[the Wannier-Mott model (on r²SCAN's masses and permittivity)] KMgSb (space group P4/nmm, No. 129) (remark: by the Wannier-Mott model): calculated binding energy of the exciton associated with the optical gap = 0.06 eV
[the Wannier-Mott model (on r²SCAN's masses and permittivity)] BaSnS2 (space group P21/c, No. 14) (remark: by the Wannier-Mott model): calculated binding energy of the exciton associated with the optical gap = 0.15 eV
[the Wannier-Mott model (on r²SCAN's masses and permittivity)] NaNbN2 (space group R-3m) (remark: by the Wannier-Mott model): calculated binding energy of the exciton associated with the optical gap = 0.05 eV
[the Wannier-Mott model (on r²SCAN's masses and permittivity)] chalcopyrite magnesium silicon arsenide (remark: by the Wannier-Mott model): calculated binding energy of the exciton associated with the optical gap = 0.03 eV
[the Wannier-Mott model (on r²SCAN's masses and permittivity)] GaAlN2 (space group Pmc21, No. 26) (remark: by the Wannier-Mott model): calculated binding energy of the exciton associated with the optical gap = 0.11 eV
[the Wannier-Mott model (on r²SCAN's masses and permittivity)] Cd2SnGeN4 (space group Pmn21, No. 31) (remark: by the Wannier-Mott model): calculated binding energy of the exciton associated with the optical gap = 0.01 eV
[the Wannier-Mott model (on r²SCAN's masses and permittivity)] Mg2Cd3Se5 (space group I-4m2) (remark: by the Wannier-Mott model): calculated binding energy of the exciton associated with the optical gap = 0.05 eV
[the Wannier-Mott model (on r²SCAN's masses and permittivity)] ZnIn2SnO6 (space group R3, No. 146) (remark: by the Wannier-Mott model): calculated binding energy of the exciton associated with the optical gap = 0.13 eV